Relaxed structures from a DFT study of the reaction BH3(g) → BH2* + H* (dissociative adsorption) at the two atoms of one dimer (bare Ge and bare Ge) on clean Si(001)-2×1, with its top three layers of Ge

They can include metastable forms and reference structures, such as a clean host or a free molecule. Learned potentials proposed many of the starting structures, and made any amorphous part.

A slab (BGe48H35Si64), relaxed in r2SCAN+rVV10 with the first 64 atoms held:
148
Lattice="15.3748 0 0 0 15.3748 0 0 0 25" pbc="T T F"
H 1.922 0.789 6
H 5.766 0.789 6
H 9.609 0.789 6
H 13.453 0.789 6
H 1.922 3.055 6
H 5.766 3.055 6
H 9.609 3.055 6
H 13.453 3.055 6
H 1.922 4.633 6
H 5.766 4.633 6
H 9.609 4.633 6
H 13.453 4.633 6
H 1.922 6.899 6
H 5.766 6.899 6
H 9.609 6.899 6
H 13.453 6.899 6
H 1.922 8.476 6
H 5.766 8.476 6
H 9.609 8.476 6
H 13.453 8.476 6
H 1.922 10.742 6
H 5.766 10.742 6
H 9.609 10.742 6
H 13.453 10.742 6
H 1.922 12.32 6
H 5.766 12.32 6
H 9.609 12.32 6
H 13.453 12.32 6
H 1.922 14.586 6
H 5.766 14.586 6
H 9.609 14.586 6
H 13.453 14.586 6
Si 1.922 1.922 6.968
Si 5.766 1.922 6.968
Si 9.609 1.922 6.968
Si 13.453 1.922 6.968
Si 1.922 5.766 6.968
Si 5.766 5.766 6.968
Si 9.609 5.766 6.968
Si 13.453 5.766 6.968
Si 1.922 9.609 6.968
Si 5.766 9.609 6.968
Si 9.609 9.609 6.968
Si 13.453 9.609 6.968
Si 1.922 13.453 6.968
Si 5.766 13.453 6.968
Si 9.609 13.453 6.968
Si 13.453 13.453 6.968
Si 0 1.922 8.327
Si 3.844 1.922 8.327
Si 7.687 1.922 8.327
Si 11.531 1.922 8.327
Si 0 5.766 8.327
Si 3.844 5.766 8.327
Si 7.687 5.766 8.327
Si 11.531 5.766 8.327
Si 0 9.609 8.327
Si 3.844 9.609 8.327
Si 7.687 9.609 8.327
Si 11.531 9.609 8.327
Si 0 13.453 8.327
Si 3.844 13.453 8.327
Si 7.687 13.453 8.327
Si 11.531 13.453 8.327
Si 3.872 0 9.686
Si 7.66 0 9.689
Si 11.556 0 9.688
Si 15.343 0 9.686
Si 3.875 3.845 9.685
Si 7.656 3.84 9.678
Si 11.569 3.839 9.677
Si 15.349 3.844 9.687
Si 3.876 7.687 9.693
Si 7.658 7.687 9.691
Si 11.547 7.687 9.689
Si 15.342 7.687 9.687
Si 3.875 11.53 9.685
Si 7.656 11.534 9.678
Si 11.569 11.535 9.677
Si 15.349 11.531 9.687
Si 9.617 3.832 10.936
Si 9.617 11.542 10.936
Si 1.92 0 10.965
Si 9.609 0 10.978
Si 1.924 3.846 10.968
Si 1.92 7.687 10.967
Si 9.601 7.687 10.984
Si 1.924 11.53 10.968
Si 5.764 0 11.112
Si 13.449 0 11.107
Si 5.768 3.848 11.106
Si 13.455 3.842 11.112
Si 5.77 7.687 11.127
Si 13.442 7.688 11.105
Si 5.768 11.526 11.106
Si 13.455 11.533 11.112
Ge 1.92 1.922 12.338
Ge 9.606 1.932 12.34
Ge 9.576 5.729 12.312
Ge 1.92 5.767 12.343
Ge 1.92 9.608 12.342
Ge 9.575 9.644 12.312
Ge 9.605 13.442 12.339
Ge 1.921 13.454 12.339
Ge 5.762 1.922 12.542
Ge 13.451 1.924 12.549
Ge 13.454 5.764 12.545
Ge 13.455 9.611 12.545
Ge 5.763 13.452 12.542
Ge 13.451 13.451 12.549
Ge 5.777 5.763 12.563
Ge 5.777 9.612 12.563
Ge 11.438 5.809 13.905
Ge 11.438 9.569 13.904
Ge 0.06 1.78 13.952
Ge 11.466 1.781 13.954
Ge 3.782 2.064 13.951
Ge 7.74 2.066 13.953
Ge 3.785 5.628 13.956
Ge 7.78 5.583 13.952
Ge 0.057 5.905 13.959
Ge 0.058 9.467 13.959
Ge 3.783 9.749 13.955
Ge 7.779 9.789 13.951
Ge 3.783 13.313 13.951
Ge 7.741 13.307 13.953
Ge 0.059 13.592 13.952
Ge 11.466 13.597 13.955
Ge 2.866 0.001 14.774
Ge 8.662 -0.001 14.762
Ge 0.979 3.841 14.778
Ge 10.513 3.802 14.834
Ge 2.863 7.688 14.781
Ge 0.978 11.531 14.778
Ge 10.512 11.576 14.834
Ge 8.518 7.686 14.878
Ge 11.022 7.689 15.378
Ge 0.504 -0.001 15.642
Ge 11.02 0.002 15.636
Ge 3.34 3.844 15.643
Ge 0.499 7.686 15.65
Ge 3.34 11.532 15.643
Ge 8.144 3.828 15.682
Ge 8.144 11.544 15.682
H 8.26 7.686 16.565
B 9.572 7.691 16.942
H 9.643 6.645 17.517
H 9.639 8.741 17.509
